Simulation summary

TiCl4/fluorinated rutile-GeO2(110) (F_t 5.6 nm⁻², F_br 5.6 nm⁻²) (0.93 intact molecules per nm²) was studied in HSE06-D3//r²SCAN+rVV10 (remark: not checked against measurements; depends on the slab's thickness), where its E_ads (negative for stable adsorption) equals -0.48 eV.

Within HSE06-D3//r²SCAN+rVV10, SiMe3(NHSiMe3) adsorbed on amorphous InGaZnO4 with 6.9 OH per nm² (0.86 intact molecules per nm²) (remark: not checked against measurements; one small patch, and a learned potential made the glass; the surface is metastable, as it has a lower form) is found to have an E_ads (negative for stable adsorption) of -1.47 eV.

Pt(MeCp)Me3 adsorbed on hydroxylated bixbyite Y2O3(111), with 3.1 bridging OH per nm² (0.52 intact molecules per nm²) was studied in rev-vdW-DF2//r²SCAN+rVV10 (remark: not checked against measurements), where its E_ads (negative for stable adsorption) equals -0.79 eV.

Within r²SCAN+rVV10, Hf(OMe)4 adsorbed on amorphous HfO2 with 6.7 OH per nm² (0.84 intact molecules per nm²) (remark: not checked against measurements; one small patch, and a learned potential made the glass; counts from the monomer, though the vapour can be largely dimers) is found to have an E_ads (negative for stable adsorption) of -3.54 eV.